Computed values

formula; case; method; remark; result
the aqueous cleavage of the Ge-Ge bond of GeH2(GeH3)-GeH3 (a cluster model of germanium) by OH⁻; no further explicit waters, etchant at 1 mol/L, associative path; ωB97M-V/SMD//B3LYP-D4; "this method missed its lab check; the change with temperature is unreliable; with so few waters the barrier may be far off; ωB97M-V's barriers for Ge and SiGe are far above those from measured etch rates"; "maximum Gibbs energy rise from the reactants or any minimum to a later transition state at 80 °C 77.8 kJ/mol; log10 of the per-bond transition state theory rate in s⁻¹ at 80 °C in 1 M etchant 1.4"
Zr-N bond breaking by aqueous HCl etchant on surface-oxidized Zr nitride (surface cluster model Zr(OH)3-NHZr(OH)3); via initial addition of the incoming ligand to the metal, 1 M etchant as a preformed complex, 3 added explicit waters; ωB97M-V/SMD//B3LYP-D4; "this method missed its lab check; the change with temperature is unreliable; the metal has fewer neighbors than in many solids, so may react far more easily than its film; the metal may hold too few waters; ωB97M-V's barriers on metals are below measured ones; forms with a further bridge, which can be much lower, were left out"; "maximum Gibbs energy rise from the reactants or any minimum to a later transition state at 80 °C 47.8 kJ/mol; log10 of the per-bond transition state theory rate in s⁻¹ at 80 °C with 1 M preformed etchant complex 5.8"
Si-C bond scission of SiF3-CH2NH2 by water in aqueous solution (cluster model of an as-made or plasma-exposed low-k film); 3 additional explicit water molecules, pure water, associative mechanism; ωB97M-V/SMD//B3LYP-D4; "this method missed its lab check; the change with temperature is unreliable"; "maximum Gibbs energy rise from the reactants or any minimum to a later transition state at 80 °C 135.2 kJ/mol; per-bond log10 TST rate (rate in s⁻¹) in water alone at T = 80 °C -7.1; maximum Gibbs energy rise from the reactants or any minimum to a later transition state at 160 °C 136.8 kJ/mol; per-bond log10 TST rate (rate in s⁻¹) in water alone at T = 160 °C -3.5"
reaction Si(OH)3-Si(SiH3)3 + HF2⁻ (Si-Si cleavage, aqueous, Si cluster model); 3 additional explicit H₂O, etchant at 1 mol L⁻¹, associative reaction path; ωB97M-V/SMD//B3LYP-D4; "this method missed its lab check; the change with temperature is unreliable"; "maximum Gibbs energy rise from the reactants or any minimum to a later transition state at 80 °C 52.7 kJ/mol; log10 of the per-bond transition state theory rate in s⁻¹ at 80 °C in 1 M etchant 5.1"